Simulation summary

P63/mmc GaS(0001) on F-43m BP(110)
functional: r2SCAN+rVV10 with HSE06 band edges
valence offset (film less substrate): -0.0949 eV
conduction offset (film less substrate): 0.232 eV

Fm-3m Ba<sub>2</sub>MgWO<sub>6</sub>(100)/I-42d AgGaS<sub>2</sub>(101) heterojunction
functional: r2SCAN+rVV10 with HSE06 band edges
valence offset (film less substrate): -0.856 eV
conduction offset (film less substrate): 1.16 eV

F-43m BeTe(100)/I4<sub>1</sub>/amd BaCu<sub>2</sub>O<sub>2</sub>(001) heterojunction, lattice match 2
functional: r2SCAN+rVV10 with HSE06 band edges
valence offset (film less substrate): 1.00 eV
conduction offset (film less substrate): 0.800 eV

P4/nmm LaOCl(001)/Fd-3m Si(110) heterojunction, lattice match 2
functional: r2SCAN+rVV10 with HSE06 band edges
valence offset (film less substrate): -3.63 eV
conduction offset (film less substrate): 0.855 eV

Cc BiScO3(010) on Pm-3m BaZrO3(110)
functional: r2SCAN+rVV10 with HSE06 band edges
valence offset (film less substrate): 0.541 eV
conduction offset (film less substrate): -0.553 eV

I4/mmm Bi<sub>2</sub>O<sub>2</sub>Se(112)/R-3m YOF(0001) heterojunction, lattice match 2
functional: r2SCAN+rVV10 with HSE06 band edges
valence offset (film less substrate): 2.34 eV
conduction offset (film less substrate): -3.38 eV

P42/mnm MgH2(100) on F-43m CdSe(110)
functional: r2SCAN+rVV10 with HSE06 band edges
valence offset (film less substrate): -1.46 eV
conduction offset (film less substrate): 2.03 eV

Fm-3m SrF<sub>2</sub>(110)/P-4m2 InGaAs<sub>2</sub>(100) [zincblende (110)] heterojunction
functional: r2SCAN+rVV10 with HSE06 band edges
valence offset (film less substrate): -5.61 eV
conduction offset (film less substrate): 2.91 eV

I-42d CaGeN<sub>2</sub>(110)/P-3m1 Pr<sub>2</sub>O<sub>3</sub>(01-11) heterojunction, lattice match 2
functional: r2SCAN+rVV10 with HSE06 band edges
remark: 4f levels left out
valence offset (film less substrate): 1.16 eV
conduction offset (film less substrate): -0.0251 eV

P4<sub>1</sub>2<sub>1</sub>2 SiO<sub>2</sub>(001)/F-43m ZnS(100) heterojunction
functional: r2SCAN+rVV10 with HSE06 band edges
valence offset (film less substrate): -1.77 eV
conduction offset (film less substrate): 2.38 eV
experiment: the interface of SiO2 with ZnS: valence band offset 2.8 eV (ZnS's edge is the higher, (111) face)

Pm-3m LaAlO3(110) on P21/m Bi2In4S9(001), fit 2
functional: r2SCAN+rVV10 with HSE06 band edges
valence offset (film less substrate): -1.95 eV
conduction offset (film less substrate): 0.618 eV

P-4m2 Ga<sub>2</sub>AsP(100) [zincblende (110)]/F-43m YNiBi(110) heterojunction
functional: r2SCAN+rVV10 with HSE06 band edges
valence offset (film less substrate): -0.718 eV
conduction offset (film less substrate): 0.823 eV